rhombohedral Sr4TeS3 (space group R-3m, no. 166), calculated at 300 K by r2SCAN+rVV10 -> 50% thermal conductivity accumulation frequency at 100 nm grain size 74 1/cm, 90% thermal conductivity accumulation frequency at 100 nm grain size 131 1/cm
orthorhombic ZnNiTiO4 (space group Imma, no. 74), calculated at 300 K by r2SCAN+U -> 50% thermal conductivity accumulation frequency at 100 nm grain size 91 1/cm, 90% thermal conductivity accumulation frequency at 100 nm grain size 275 1/cm
orthorhombic IrPSe (space group Pca21, no. 29), calculated at 300 K by r2SCAN -> 50% thermal conductivity accumulation frequency at 100 nm grain size 101 1/cm, 90% thermal conductivity accumulation frequency at 100 nm grain size 159 1/cm
BiRhO3 (space group R3c), at 300 K by r2SCAN -> 50% thermal conductivity accumulation frequency at 100 nm grain size 66 1/cm, 90% thermal conductivity accumulation frequency at 100 nm grain size 241 1/cm
Ba2La2Mn4O11 (space group Cmmm), at 600 K by r2SCAN+U -> 50% thermal conductivity accumulation frequency at 100 nm grain size 66 1/cm, 90% thermal conductivity accumulation frequency at 100 nm grain size 361 1/cm
marcasite-type FeSe2 (space group Pnnm), at 300 K by r2SCAN -> 50% thermal conductivity accumulation frequency at 100 nm grain size 134 1/cm, 90% thermal conductivity accumulation frequency at 100 nm grain size 213 1/cm
monoclinic Ba2GeSe4 (space group P21/m, no. 11), calculated at 300 K by r2SCAN+rVV10 -> 50% thermal conductivity accumulation frequency at 100 nm grain size 30 1/cm, 90% thermal conductivity accumulation frequency at 100 nm grain size 114 1/cm
GaSiSe (space group R-3m), at 300 K by r2SCAN+rVV10 -> 50% thermal conductivity accumulation frequency at 100 nm grain size 78 1/cm, 90% thermal conductivity accumulation frequency at 100 nm grain size 183 1/cm
orthorhombic Ru4Si3 (space group Pnma, no. 62), calculated at 600 K by r2SCAN -> 50% thermal conductivity accumulation frequency at 100 nm grain size 76 1/cm, 90% thermal conductivity accumulation frequency at 100 nm grain size 198 1/cm
sibirskite (CaBO2(OH)), calculated at 600 K by r2SCAN -> 50% thermal conductivity accumulation frequency at 100 nm grain size 84 1/cm, 90% thermal conductivity accumulation frequency at 100 nm grain size 230 1/cm
cubic NiAlCr4S8 (space group F-43m, no. 216), calculated at 600 K by r2SCAN -> 50% thermal conductivity accumulation frequency at 100 nm grain size 78 1/cm, 90% thermal conductivity accumulation frequency at 100 nm grain size 186 1/cm
monoclinic CaLa2Te4 (space group P2/m, no. 10), calculated at 300 K by r2SCAN+rVV10 -> 50% thermal conductivity accumulation frequency at 100 nm grain size 44 1/cm, 90% thermal conductivity accumulation frequency at 100 nm grain size 108 1/cm
cubic Li9NS3 (space group Pm-3m, no. 221), calculated at 300 K by r2SCAN -> 50% thermal conductivity accumulation frequency at 100 nm grain size 106 1/cm, 90% thermal conductivity accumulation frequency at 100 nm grain size 326 1/cm
triclinic MgAl2Te3Se (space group P1, no. 1), calculated at 300 K by r2SCAN+rVV10 -> 50% thermal conductivity accumulation frequency at 100 nm grain size 45 1/cm, 90% thermal conductivity accumulation frequency at 100 nm grain size 92 1/cm
rhombohedral ScGaO3 (space group R-3, no. 148), calculated at 300 K by r2SCAN -> 50% thermal conductivity accumulation frequency at 100 nm grain size 115 1/cm, 90% thermal conductivity accumulation frequency at 100 nm grain size 280 1/cm
monoclinic gold monosulfide (space group C2/m, no. 12), calculated at 300 K by r2SCAN+rVV10 -> 50% thermal conductivity accumulation frequency at 100 nm grain size 64 1/cm, 90% thermal conductivity accumulation frequency at 100 nm grain size 130 1/cm